Calculations on a near-interface As vacancy complexed with 2 F atoms at Al2O3/cation-terminated In0.5Ga0.5As(001) (2.0 Å beneath interface 1 in In0.5Ga0.5As, upper cation-terminated (001) In0.5Ga0.5As–Al2O3 interface) with HSE06 (remark: one site in one model; this method missed its lab check) yield a Fermi contact coupling of 115In at the atom carrying the most spin, charge state 0 of 4070.7 MHz.